r²SCAN predicts that ZrMg4Y5 (space group P4/mmm) has a zirconium electric field gradient (Vzz) of 1.90 ×10²¹ V/m², an EFG asymmetry (Zr) of 0.00, a Zr quadrupolar coupling magnitude of 8.10 MHz and a Zr NQR frequency ν_NQR (highest line) of 2.43 MHz.
r²SCAN gives Ga3Mo2Y4C3 (space group C2/c) a molybdenum electric field gradient (Vzz) of 7.47 ×10²¹ V/m², an EFG asymmetry (Mo) of 0.75, a Mo quadrupolar coupling magnitude of 3.97 MHz and a Mo NQR frequency ν_NQR (highest line) of 1.09 MHz.